{"compound": "Cu2BaSb2", "space_group": "P4/nmm, No. 129", "system": "(100)-oriented surface, d_slab = 6.9 Å", "method": "r2SCAN+SOC", "density of states within about 0.2 eV of the Fermi level [states/eV per atom]": 0.429}
{"compound": "Al2MnMo3C2", "space_group": "P3m1, No. 156", "system": "(11-20)-oriented surface, d_slab = 4.4 Å", "method": "HISS", "density of states within about 0.2 eV of the Fermi level [states/eV per atom]": 0.239, "spin polarisation near the Fermi level [%]": 16.13, "largest spin moment on one atom [μB]": 3.541}
{"compound": "AuYSi", "space_group": "P-6m2, No. 187", "system": "(11-20)-oriented surface, d_slab = 4.3 Å", "method": "LDA", "density of states within about 0.2 eV of the Fermi level [states/eV per atom]": 0.946}
{"compound": "CoPd", "system": "(10-10) film, about 9 Å thick ({211} on the underlying cubic axes), with Pt for the outermost Pd", "method": "GGA-PBEsol", "density of states within about 0.2 eV of the Fermi level [states/eV per atom]": 1.306, "spin polarisation near the Fermi level [%]": -46.76, "largest spin moment on one atom [μB]": 1.958}